Calculated properties

| Crystal | System | Method | mag. moment on the Ni (atomic spheres, 129.4 fs) [μ_B] | mag. moment on the Ni (atomic spheres, 180.05 fs) [μ_B] |
|---|---|---|---|---|
| bare NiAl(110) slab | recoil ejection of Ni from the surface, kick along the outward normal to the Ni atom, which has 4 Ni-Ni and 6 Ni-Al bonds to the surface and lies 0.17 Å below the highest atom, 0.92 nm² cell at 0 K, one trajectory after a recoil of 6.227 eV | r²SCAN molecular dynamics | 1.58 | 1.58 |